- ordered Ge0.75Si0.25 (space group P63mc), under biaxial strain of -2.4% in the (0001) plane: Tersoff (force field) volume 21 Å³ per atom
- In4Ga3Sb7 (space group R3m): PET-OMat-S (machine-learned potential) volume 34 Å³ per atom
- ordered Ge0.875Si0.125 (space group P3m1): GFN1-xTB (tight binding) volume 24 Å³ per atom
- ordered In0.4Ga0.2Al0.4N (space group R3m), under biaxial strain of +2.4% in the (0001) plane: PET-OMAD-S+D3(BJ) (machine-learned potential) volume 13 Å³ per atom
- RbZnScN2 (space group P-4m2): MACE-MPA-0 (machine-learned potential) volume 20 Å³ per atom
- Ga3Al3NP5 (space group Cm), +1% uniaxial deformation along [010]: PBE volume 19 Å³ per atom
- CaHf2O5 (space group Cmcm): SevenNet-l3i5 (machine-learned potential) volume 15 Å³ per atom
- LaFe4Sn2 (space group P42/mnm): PBE volume 19 Å³ per atom